* Rb + In system (two neutral atoms in free space), spin-polarized (unrestricted), lowest state found: scalar-relativistic r2SCAN expectation value of the total spin-squared operator S² at r = 1.3 Å 2.01, expectation value of the total spin-squared operator S² at r = 1.4 Å 2.01, expectation value of the total spin-squared operator S² at r = 1.5 Å 2.01, expectation value of the total spin-squared operator S² at r = 1.6 Å 2.01, expectation value of the total spin-squared operator S² at r = 1.8 Å 2.01, expectation value of the total spin-squared operator S² at r = 2 Å 2.01
* an isolated pair of neutral Tc and Cs atoms, lowest electronic state found, spin-unrestricted: scalar-relativistic r2SCAN expectation value of the total spin-squared operator S² at r = 0.35 Å 2.01, expectation value of the total spin-squared operator S² at r = 0.4 Å 2.01, expectation value of the total spin-squared operator S² at r = 0.45 Å 2.01, expectation value of the total spin-squared operator S² at r = 0.5 Å 1.00, expectation value of the total spin-squared operator S² at r = 0.6 Å 2.00, expectation value of the total spin-squared operator S² at r = 0.7 Å 6.06
* B + Ar system (two neutral atoms in free space), spin-polarized (unrestricted), lowest state found: scalar-relativistic r2SCAN expectation value of the total spin-squared operator S² at r = 1.3 Å 0.76, expectation value of the total spin-squared operator S² at r = 1.4 Å 0.76, expectation value of the total spin-squared operator S² at r = 1.5 Å 0.76, expectation value of the total spin-squared operator S² at r = 1.6 Å 0.76, expectation value of the total spin-squared operator S² at r = 1.8 Å 0.76, expectation value of the total spin-squared operator S² at r = 2 Å 0.76
* Te + La system (two neutral atoms in free space), spin-polarized (unrestricted), lowest state found: scalar-relativistic r2SCAN expectation value of the total spin-squared operator S² at r = 0.8 Å 3.77, expectation value of the total spin-squared operator S² at r = 0.9 Å 4.81, expectation value of the total spin-squared operator S² at r = 1 Å 3.77, expectation value of the total spin-squared operator S² at r = 1.1 Å 3.76, expectation value of the total spin-squared operator S² at r = 1.2 Å 0.75, expectation value of the total spin-squared operator S² at r = 1.3 Å 3.76
* an isolated pair of neutral B and Xe atoms, lowest electronic state found, spin-unrestricted: scalar-relativistic r2SCAN expectation value of the total spin-squared operator S² at r = 1.6 Å 3.76, expectation value of the total spin-squared operator S² at r = 1.8 Å 0.76, expectation value of the total spin-squared operator S² at r = 2 Å 0.76, expectation value of the total spin-squared operator S² at r = 2.2 Å 0.76, expectation value of the total spin-squared operator S² at r = 2.4 Å 0.76, expectation value of the total spin-squared operator S² at r = 2.6 Å 0.76
* an isolated pair of neutral O and Na atoms, lowest electronic state found, spin-unrestricted: scalar-relativistic r2SCAN expectation value of the total spin-squared operator S² at r = 0.3 Å 0.80, expectation value of the total spin-squared operator S² at r = 0.35 Å 0.81, expectation value of the total spin-squared operator S² at r = 0.4 Å 1.40, expectation value of the total spin-squared operator S² at r = 0.45 Å 0.78, expectation value of the total spin-squared operator S² at r = 0.5 Å 0.75, expectation value of the total spin-squared operator S² at r = 0.6 Å 0.75
* Mn + Br system (two neutral atoms in free space), spin-polarized (unrestricted), lowest state found: scalar-relativistic r2SCAN expectation value of the total spin-squared operator S² at r = 2 Å 12.01
* Cu + Ga system (two neutral atoms in free space), spin-polarized (unrestricted), lowest state found: scalar-relativistic r2SCAN expectation value of the total spin-squared operator S² at r = 1.2 Å 2.01, expectation value of the total spin-squared operator S² at r = 1.3 Å 2.01, expectation value of the total spin-squared operator S² at r = 1.4 Å 0.00, expectation value of the total spin-squared operator S² at r = 1.5 Å 0.00, expectation value of the total spin-squared operator S² at r = 1.6 Å 0.00, expectation value of the total spin-squared operator S² at r = 1.8 Å 0.00